First-principles data

With transition-state theory on rev-vdW-DF2//r2SCAN+rVV10, we obtain for the reaction SiH4(g) → SiH3* + H* (dissociative adsorption; SiH3 goes to the Si rest atom and H to the Si adatom) at an adatom and the nearest rest atom (bare Si and bare Si) on clean silicon (111) surface with a 2×2 array of adatoms (A = 1.54 nm² per surface cell) (remark: r2SCAN+rVV10 missed its lab check on barriers) a log10 of the number of barrier crossings per second per free site from the gas at 1 Torr, 400 °C of -0.3, a log10 of the number of barrier crossings per second per free site from the gas at 1 Torr, 600 °C of 0.6, a log10 of the number of barrier crossings per second per free site from the gas at 1 Torr, 800 °C of 1.3, a log10 of the number of barrier crossings per second per free site from the gas at 1 Torr, 1000 °C of 1.7, a log10 k (s⁻¹) for barrier crossing from the adsorbed state, 400 °C of 6.0 and a log10 k (s⁻¹) for barrier crossing from the adsorbed state, 600 °C of 7.2.

With transition-state theory on r2SCAN+rVV10, we obtain for the reaction O-Hf(NEtMe)2(OH)* + H2O → O-Hf(NEtMe)(OH)2* + HNEtMe (co-reactant's ligand exchange; following O-H* + Hf(NEtMe)4 → O-Hf(NEtMe)3* + HNEtMe and then O-Hf(NEtMe)3* + H2O → O-Hf(NEtMe)2(OH)* + HNEtMe; the grafted Hf is bonded to one O and one OH of the surface) on α-cristobalite SiO₂(101) with 4.9 single Si-OH groups per nm² (A = 1.63 nm² per surface cell) (remark: this method missed its lab check on barriers; a lower path may exist) a log10 of the number of barrier crossings per second per free site from the gas at 1 Torr, 300 °C of 4.7, a log10 of the number of barrier crossings per second per free site from the gas at 1 Torr, 400 °C of 4.2, a log10 k (s⁻¹) for barrier crossing from the adsorbed state, 100 °C of 6.9, a log10 k (s⁻¹) for barrier crossing from the adsorbed state, 200 °C of 8.0, a log10 k (s⁻¹) for barrier crossing from the adsorbed state, 300 °C of 8.7 and a log10 k (s⁻¹) for barrier crossing from the adsorbed state, 400 °C of 9.3.

Calculations on the etch step (*Ge)Si(OH)3 + H2O(g) → *GeH + Si(OH)4(g) (H2O breaking the last Si-Ge back bond; once the site has reacted with 2 H2O) on Si₀.₅Ge₀.₅(100)-2×1 with one H saturating the dangling bond of each dimer atom (Si center with bond distances of 1.63, 1.64 and 1.64 Å to O and 2.39 Å to Ge before reaction, 2.39 Å bond cleaved, 1.22 nm² simulation cell) with transition-state theory on HSE06-D3(BJ)//r2SCAN+rVV10 (remark: r2SCAN+rVV10 missed its lab check on barriers; one random arrangement of the alloy) yield a decadic logarithm of the barrier-crossing frequency per vacant site in s⁻¹ from the gas at 1 Torr and 25 °C of -13.3, a decadic logarithm of the barrier-crossing frequency per vacant site in s⁻¹ from the gas at 1 Torr and 250 °C of -6.9, a decadic logarithm of the barrier-crossing frequency per vacant site in s⁻¹ from the gas at 1 Torr and 600 °C of -3.5, a log₁₀ of the surface reaction rate constant k (s⁻¹) from the adsorbed state at 25 °C of -9.3, a log₁₀ of the surface reaction rate constant k (s⁻¹) from the adsorbed state at 250 °C of -0.4 and a log₁₀ of the surface reaction rate constant k (s⁻¹) from the adsorbed state at 600 °C of 4.3.